Computed values

DFT-HSE06 predicts that ruthenium at the hafnium position in monoclinic HfO₂ (charge +1, spin 3/2, about C1 symmetry, nucleus: O with 1 Ru at 1.92 Å and 2 Hf at 2.21 to 2.23 Å, 1.92 Å from the atom with the most spin) has an isotropic ¹⁷O hyperfine coupling a of -5.23 MHz, an axial ¹⁷O hyperfine coupling b (A∥ = a + 2b) of -6.74 MHz, a quadrupole coupling eQVzz/h of ¹⁷O of -5.25 MHz, a field-gradient asymmetry η of 0.15, a net spin on the atom (in its Voronoi cell) of 0.200 electrons and a net s spin on the atom (in its PAW sphere) of 0.003 electrons. DFT-HSE06 gives arsenic at the silicon position next to an oxygen vacancy in quartz (SiO₂) (P3₂21, #154) (charge 0, spin 1/2, about C1 symmetry, nucleus: O with 2 Si at 1.62 Å, 1.62 Å from the atom with the most spin, the higher in isotropic coupling's size of 2 such) an isotropic ¹⁷O hyperfine coupling a of -61.4 MHz, an axial ¹⁷O hyperfine coupling b (A∥ = a + 2b) of -11.1 MHz, a quadrupole coupling eQVzz/h of ¹⁷O of -4.96 MHz, a field-gradient asymmetry η of 0.29, a net spin on the atom (in its Voronoi cell) of 0.069 electrons and a net s spin on the atom (in its PAW sphere) of 0.007 electrons.